Simulation summary

Compound & Symmetry & Theory & Remark & Magnetic moment [Bohr magnetons per atom] \\
\hline
V₁₂O₂₉ & No. 6 & r²SCAN+U & the magnetic order is undecided & 0.05 \\
AgGeSiP₃ & No. 8 & r²SCAN+rVV10 & - & 0.00 \\
Y₄AlSe₃ & No. 221 & DFT (r2SCAN) & - & 0.00 \\
Cu2TeBr & I-42d & DFT (r2SCAN) & - & 0.00 \\
Sc₃AgO & No. 74 & DFT (r2SCAN) & - & 0.00 \\
Cd₄ZnS₅ & No. 36 & r²SCAN+rVV10 & - & 0.00 \\
Sb2AsTe & P-3m1 & r²SCAN+rVV10 & - & 0.00 \\
CaPd₂Ga & No. 62 & DFT (r2SCAN) & - & 0.00 \\